With r²SCAN, we obtain for the (102) surface of AgCuAl2S4 (I-42m) a surface energy of 0.5 J/m2.

With r²SCAN, we obtain for the Dy$_2$Cr$_2$Fe$_{12}$Al$_3$ (11$\bar{2}$3) surface (R$\bar{3}$m) a surface energy of 1.8 J/m2.

With r²SCAN, we obtain for the (01-12) surface of InAl2F9 (P-3c1) a surface energy of 0.9 J/m2.

With r2SCAN+rVV10, we obtain for the yttrium calcium oxyborate (001) surface (Cm) a surface energy of 1.2 J/m2.

Calculations on the Y$_2$Ni$_3$Ir (01$\bar{1}$5) surface (R$\bar{3}$m) (NSP calculation) with GGA-PBEsol yield a surface energy of 1.9 J/m2.

With r²SCAN, we obtain for the (100) surface of NdRhGe3 (I4mm) a surface energy of 1.0 J/m2.

Calculations on the Cu$_2$ZnIn$_2$S$_5$ (111) surface (C222$_1$) with r²SCAN (remark: may be polar) yield a surface energy of 0.6 J/m2.

With r2SCAN+D4, we obtain for the Bi$_4$TeSe$_2$ (10$\bar{1}$1) surface (R$\bar{3}$m) a surface energy of 0.5 J/m2.

With r²SCAN, we obtain for the (100) surface of Fe8Ga2Si (C2/m) a surface energy of 2.0 J/m2.

With r²SCAN, we obtain for the Zr$_2$Ni (103) surface (I4/mmm) a surface energy of 1.5 J/m2.

With r²SCAN, we obtain for the Ti$_2$VPd (001) surface (P4/mmm) a surface energy of 1.9 J/m2.

Calculations on the (031) surface of LiB6C (Amm2) with r²SCAN (remark: may be polar) yield a surface energy of 3.0 J/m2.

Calculations on the CaPd$_4$P$_2$ (100) surface (P4$_2$/mnm) with r²SCAN yield a surface energy of 1.2 J/m2.

Calculations on the (110) surface of Fe13Ge2 (C2/m) with r²SCAN yield a surface energy of 2.3 J/m2.

With r2SCAN+rVV10, we obtain for the (010) monoclinic Nd2PbSe8Si2 surface (Cc) a surface energy of 0.4 J/m2.

Calculations on the Ba$_2$Cu$_2$S$_3$ (001) surface (C2/m) with r²SCAN yield a surface energy of 0.4 J/m2.